Computed values

* Li$_{2}$Pt (space group P6/mmm), compare: elements: PBEsol GGA-PBEsol bandgap E$_{g}$ 0.00 eV
* Y$_{2}$Te$_{3}$ (space group R$\bar{3}$m), compare: structure: PBEsol GGA-PBEsol bandgap E$_{g}$ 0.71 eV
* TaPO$_{2}$N$_{2}$ (space group I4$_{1}$md), compare: mixture: PBEsol GGA-PBEsol bandgap E$_{g}$ 1.91 eV
* AcPtAl (space group P4/nmm), compare: elements: PBEsol GGA-PBEsol bandgap E$_{g}$ 0.00 eV